Computed values

## rhombohedral Li2TiTeO6 (R3), Pb_Li (3-fold site), substituted fraction x = 1/8
SevenNet-l3i5+D3(BJ) (machine-learned potential) results
substitution energy: 3.84 eV

## SnGeSe4 (P-42c), (101) surface, 10.1 Å film
PBEsol results
calculated E_g: 0.84 eV

## tetragonal Cu5Al4 (I4/mmm), (110)-oriented surface, 11.1 Å thick film
r²SCAN results
mean nearest-neighbour (NN) spacing: 2.531 Å
film thickness measured between the outermost atomic centers: 9.207 Å
closest atom–atom distance: 2.502 Å

## rhombohedral Al5P2AsSb2 (R3m), (11-20)-oriented surface, 8.2 Å thick film
r²SCAN results
electron affinity (EA): 4.17 eV

## monoclinic Zn5CdS2SeTe3 (Cm)
r²SCAN results
enthalpy of formation: -0.70 eV/atom

## triclinic Cd4As5P3 (P1)
AM05 results
calculated E_g: 1.29 eV

## monoclinic La3Pt3InGaSn (Pm)
r²SCAN results
density of states N(E) averaged over approximately E_F ± 0.4 eV: 0.545 states/eV per atom
shear modulus (VRH average): 38.07 GPa
Young's modulus E in the Hill approximation: 101.0 GPa
alloy formation enthalpy from the Amm2 parent compounds La3Pt3InSn2 and La3Pt3InGa2: 1.145 meV per atom
VRH Poisson's ratio: 0.326
v_L (polycrystal): 3.770 km/s

## tetragonal NbVGe2Sb2 (P4mm), neutral vanadium-on-Nb antisite, 24 atoms per supercell
MS-B86bl results
density of states N(E) averaged over approximately E_F ± 0.4 eV: 0.299 states/eV per atom

## KNi2Sb2P2 (Immm), Al substituting for Ni, 12.5% Al
r²SCAN results
a-axis length: 6.265 Å
unit-cell parameter b: 7.045 Å
lattice constant c: 7.226 Å
average bond length at the dopant site (2 nearest neighbors): 2.367 Å
per-atom volume change ΔV/V_0: 2.050 %

## tetragonal TiNb4C4 (I4/m), (001)-oriented surface, 8.9 Å thick film
vdW-DF3-opt1 results
WF: 4.05 eV

## Ta2TiO6 (P42/mnm), (001) surface, 13.3 Å film
r²SCAN results
surface energy σ: 1.61 J/m2

## orthorhombic Mg2ZnO3 (Cmmm), (010)-oriented surface, 19.1 Å thick film
r2SCAN+rVV10 results
calculated minimum vertical band gap: 3.671 eV